| compound | space group | system | method | result |
|---|---|---|---|---|
| (01-12) NiBa2TeO6 surface | R-3m | outermost layer Ba, subsurface O | r2SCAN+U | outer atoms move out from slab middle (Ba) -0.34 Å |
| (001) Zn3Ca2Si surface | Fmmm | outermost layer a half layer of Ca, subsurface ZnSi | r²SCAN | outer atoms move out from slab middle (Ca) 0.16 Å |
| (10-10) GaNb2C MAX phase surface | P6_3/mmc | outermost layer a half layer of C, subsurface Nb2Ga | r²SCAN | outer atoms move out from slab middle (C) -0.19 Å |
| Ir | P63/mmc | (10-11) surface, ending in half a plane of Ir over Ir and Ir | r²SCAN | outer atoms move out from slab middle (Ir) -0.20 Å |
| (100) Fe3Sr2O3Se2 surface | Pbam | outermost layer Fe, subsurface O | r²SCAN | outer atoms move out from slab middle (Fe) -0.42 Å |
| (001) AlCuPt2 surface | P4/mmm | outermost layer a half layer of Pt, subsurface CuAl | r²SCAN | outer atoms move out from slab middle (Pt) -0.20 Å |
| (011) Cs3AsSe4 surface | Pnma | outermost layer Se, subsurface Cs | r2SCAN+rVV10 | outer atoms move out from slab middle (Se) -0.14 Å |
| alpha-PbO2-type GeO2 | Pbcn | (001) surface, ending in O over Ge | r²SCAN | outer atoms move out from slab middle (O) 0.17 Å |
| (010) Cu2GeSe3 surface | Cc | outermost layer CuGeSe2, subsurface Cu2Se2 | r²SCAN | outer atoms move out from slab middle (Ge) -0.50 Å; outer atoms move out from slab middle (Se) 0.21 Å; outer atoms move out from slab middle (Cu) -0.59 Å |
| YSnF7 | P21/c | (100) surface, ending in F over F | r²SCAN | outer atoms move out from slab middle (F) 0.11 Å |
| Cu3AsS4 | I-42m | (001) surface, ending in half a plane of Cu over 2 S | r²SCAN | outer atoms move out from slab middle (Cu) -1.01 Å |
| (101) L10 CuNi surface | - | outermost layer CuNi, subsurface CuNi | r²SCAN | outer atoms move out from slab middle (Ni) -0.04 Å; outer atoms move out from slab middle (Cu) 0.01 Å |
| LaYS3 | P21/m | (10-1) surface, ending in S (out of LaS) over S, Y, La (out of LaS) and S | r²SCAN | outer atoms move out from slab middle (S) 0.09 Å |
| (111) In2Ca6O surface | Fm-3m | outermost layer Ca3In, subsurface O | r²SCAN | outer atoms move out from slab middle (Ca) -0.02 Å; outer atoms move out from slab middle (In) -0.14 Å |
| Cu2HgSiTe2Se2 | Fmm2 | (010) surface, ending in half a plane of Cu over Te | r2SCAN+rVV10 | outer atoms move out from slab middle (Cu) -0.98 Å |
| (100) B1 CeN surface | - | outermost layer CeN, subsurface CeN | r²SCAN | outer atoms move out from slab middle (Ce) -0.03 Å; outer atoms move out from slab middle (N) -0.17 Å |
| K2SnCl6 | P21/c | (010) surface, ending in Cl over Cl | r2SCAN+rVV10 | outer atoms move out from slab middle (Cl) -0.24 Å |
| Tl3PS4 | Pnma | (010) surface, ending in Tl over S | r2SCAN+rVV10 | outer atoms move out from slab middle (Tl) -0.08 Å |
| (10-10) Zn4AuZr surface | P6/mmm | outermost layer 2 Zn, subsurface ZrAu | r²SCAN | outer atoms move out from slab middle (Zn) -0.02 Å |
| (101) NiMg2Na2H6 surface | Pnma | outermost layer Na, subsurface NaH2 | r²SCAN | outer atoms move out from slab middle (Na) -0.11 Å |
| (100) ScSr2GeSe5 surface | Cmc2_1 | outermost layer a half layer of ScSr2GeSe5, subsurface ScSr2GeSe5 | r2SCAN+rVV10 | outer atoms move out from slab middle (Sr) -0.42 Å; outer atoms move out from slab middle (Sc) -0.70 Å; outer atoms move out from slab middle (Ge) 0.27 Å |
| (0001) Sn2CdAs2 surface | R-3m | outermost layer Sn, subsurface As | r2SCAN+rVV10 | outer atoms move out from slab middle (Sn) 0.05 Å |
| (100) AgNbO7Se2 surface | Cmcm | outermost layer Se, subsurface O | r2SCAN+rVV10 | outer atoms move out from slab middle (Se) -0.06 Å |
| (1-10) MoSb2O6 surface | P-1 | outermost layer O, subsurface MoSb2, O and 2 O | r²SCAN | outer atoms move out from slab middle (O) 0.30 Å |
| (101) IrLaSiN surface | P4/nmm | outermost layer La, subsurface Ir | r²SCAN | outer atoms move out from slab middle (La) -0.34 Å |
| (101) Ni2CaP2 surface | I4/mmm | outermost layer P, subsurface Ni | r²SCAN | outer atoms move out from slab middle (P) -0.01 Å |
| (20-1) Ge2SbTe4 surface | C2/m | outermost layer Te, subsurface Ge | r2SCAN+rVV10 | outer atoms move out from slab middle (Te) 0.03 Å |
| (110) C15 Fe2Y surface | - | outermost layer a half layer of Fe, subsurface YFe | r²SCAN | outer atoms move out from slab middle (Fe) -0.25 Å |
| (001) Zn4SrGe3 surface | P4/mmm | outermost layer a half layer of Sr, subsurface Ge | r²SCAN | outer atoms move out from slab middle (Sr) -0.23 Å |
| (100) tetragonal TiPbO3 surface | P4mm | outermost layer a half layer of PbO, subsurface TiO2 | r²SCAN | outer atoms move out from slab middle (Pb) -0.11 Å; outer atoms move out from slab middle (O) -0.15 Å |
| (211) CoSc2 surface | I4/mcm | outermost layer Co, subsurface Sc | r²SCAN | outer atoms move out from slab middle (Co) -1.75 Å |
| SrAgSeF | P4/nmm | (001) surface, ending in half a plane of Ag over Se | r²SCAN | outer atoms move out from slab middle (Ag) -0.76 Å |